Calculations on ordered Ge0.5Si0.5O2 [Immm, No. 71] with rigid-ion Morse (force field) yield a ΔE vs. P-421m order of -0.281 meV/atom.